First-principles data

## free-standing (010) slab of polar orthorhombic (Pca21) Hf0.5Zr0.5O2 with 6 cation layers, polar axis: c, ordering: alternate Hf and Zr planes, adsorbate loading per face: 2 NH3 per 27 Å²
r2SCAN+rVV10 results
remark: not checked against measurements
⟨q_Bader⟩ of cations in cation layer 1 (surface layer = 1, average of both faces): 2.61 e
⟨q_Bader⟩ of cations in cation layer 2 (surface layer = 1, average of both faces): 2.66 e
⟨q_Bader⟩ of cations in cation layer 3 (surface layer = 1, average of both faces): 2.67 e